- aluminum bismuth selenide (AlBiSe2) (C2/c): DFT-r2SCAN atomic volume 25.2 A^3/atom
- Zr3C2N (I4/mmm): DFT (LDA) atomic volume 12.3 A^3/atom
- ScRuP (P-62m): r2SCAN+rVV10 atomic volume 14.9 A^3/atom
- intermetallic ScNi4Cu (F-43m), under 2 GPa pressure: mBEEF atomic volume 12.1 A^3/atom